MoV₃Hf₂ (space group R3̄m) by r²SCAN → unscreened plasma energy of free electrons 3.44 eV, least unscreened plasma energy over polarisations 3.24 eV, lowest plasmon 19.47 eV, sunlight absorbed by an opaque piece 37 %, daylight through a 10 nm film 11 %, width of hyperbolic range 0.00 eV
CdFr₂Br₂Cl₂ (space group I4/mmm) by HSE06 → computed least direct gap 4.25 eV, computed band gap with spin-orbit coupling 3.86 eV, computed least direct gap with spin-orbit coupling 4.02 eV
Zn₄Au₃ (space group Immm) by r²SCAN → states at the Fermi level 0.24 per eV per atom
Ir₂Ca₂Ge₂B (space group C2/m) by r²SCAN → elastic constant (C44) 34.1 GPa, elastic constant (C55) 57.5 GPa, elastic constant (C66) 57.3 GPa, elastic constant (C15) -15.3 GPa, elastic constant (C25) 9.2 GPa, elastic constant (C35) 21.8 GPa
La₃Sb₂Te (space group Immm) by r²SCAN+rVV10 → mean Bader basin volume (La) 24.5 Å³, mean Bader basin volume (Sb) 44.8 Å³, mean Bader basin volume (Te) 43.5 Å³
InPd₆La₂ (space group P3̄m1) by r²SCAN → volume 20.1 Å³/atom
SnLi₆I₈ (space group Fm3̄m) by r²SCAN+rVV10 → electron effective mass 0.43 m_e
CrAgNa₂Cl₆ (space group P2₁/c) by r²SCAN+U → mean Bader charge (Na) 0.90 e, mean Bader charge (Ag) 0.66 e, mean Bader charge (Cr) 1.66 e, mean Bader charge (Cl) -0.69 e